First-principles data

| Formula | System | Functional | Remark | Gibbs free energy of the reactant complex relative to the separated reactants at 25 °C [kJ/mol] | ΔG‡(TS1) vs. separated reactants (Si–O formation, 25 °C) [kJ/mol] | Free energy ΔG of the reaction intermediate referenced to infinitely separated reactants (adduct, 25 °C) [kJ/mol] | ΔG‡(TS2) with respect to the separated reactants for Si–N bond scission at 25 °C [kJ/mol] | Relative free energy of the product complex (PC) at 25 °C, with the sum of the isolated reactants set to zero [kJ/mol] |
|---|---|---|---|---|---|---|---|---|
| hydrolysis of the Si–N bond in the SiCN cluster model Si(NH$_{2}$)$_{3}$-NHCH$_{3}$ by H2O in aqueous solution | associative reaction in pure water with 3 more waters included explicitly | PBE0-D3(BJ)/SMD//B3LYP-D4 | this method missed its lab check | -0.2 | 60.5 | -15.2 | -8.3 | -62.2 |